Simulation summary

## SnCu2Ca in R-3m
r2SCAN+rVV10 results
ΔEf: -0.26 eV/atom

## GaPdNb6 in Pm-3
HSE06 results
V/N: 17.1 Å^3/atom

## In4Sc3Si2 in P-62m
LDA results
V/N: 19.8 Å^3/atom

## CuKSe in P-6m2
r2SCAN results
calculated smallest direct gap: 0.619 eV

## B2PAs in P-4m2
LDA results
remark: doubtful
direction-averaged optical dielectric constant: 9.505
long-wavelength refractive index n∞ averaged over polarisation directions: 3.083

## InCl (indium(I) chloride) in Cmcm, (001) biaxial strain, ε = +1.5%
PBEsol results
remark: doubtful: two programs disagree under PBEsol
total (electronic + ionic) dielectric constant: 44.4

## ScK2BO4 in I-4
PBEsol results
harmonic average of the effective mass of holes over crystal directions: 2.089 m_e
VRH shear modulus G: 14.70 GPa
aggregate Young's modulus Y (VRH): 41.31 GPa
elastic constant C11: 134.4 GPa
elastic constant C12: 42.29 GPa

## BeMg3P2O in P4/mmm
TASK results
harmonic average of the effective mass of holes over crystal directions: 0.502 m_e

## W3Ta2CN4 in P3m1
PBEsol results
electronic DOS in a window of about ±0.2 eV centered on the Fermi energy: 0.367 states/eV per atom
VRH shear modulus G: 216.2 GPa
aggregate Young's modulus Y (VRH): 547.1 GPa
elastic constant C11: 683.4 GPa
elastic constant C12: 208.9 GPa
elastic constant C13: 228.5 GPa

## Y2Sc2AlN5 in Immm
PBEsol results
min. optical phonon freq. at Γ (imag. as negative): -259.0 cm-1

## Ni3CrS4 in P-43m
r2SCAN results
remark: without LO-TO splitting
highest optical phonon frequency at Γ: 466 cm-1

## Rh2HgO4 in Fd-3m
PBEsol results
min. optical phonon freq. at Γ (imag. as negative): 73.92 cm-1
Tr(κL)/3 at 300 K: 7.926 W/m-K
average lattice thermal conductivity of the isotopically pure crystal at 300 K: 7.937 W/m-K

## AgBSe2 in Cc, under 2 GPa pressure
PBEsol results
V/N: 20.1 Å^3/atom

## Ni3Hf5 in P4/mmm
r2SCAN results
min. optical phonon freq. at Γ (imag. as negative): 36.85 cm-1

## Zn2CuBS4 in I-4
r2SCAN results
V/N: 16.7 Å^3/atom

## NbS (niobium monosulfide) in P-6m2, +2% (10-10) biaxial strain, out-of-plane dimension fixed
rev-vdW-DF2 results
min. optical phonon freq. at Γ (imag. as negative): 326.7 cm-1